{"compound": "Ba₅H₄S₂", "space_group": "R-3m, rhombohedral", "method": "r2SCAN+rVV10", "shortest Ba–H bond length [angstrom]": 2.61, "shortest Ba–S bond length [angstrom]": 3.19}